Ga3AlSb4 (C2221), neutral Ga vacancy (site 1 of 2), 32-atom cell, from the pure elements | DFT (LDA) (remark: doubtful: it includes the strain energy of another functional's geometry) | E_f 2.7 eV
NiSe (P63/m), (0001) surface, 3.7 Å film | DFT-PBEsol | calculated bandgap energy 0.2 eV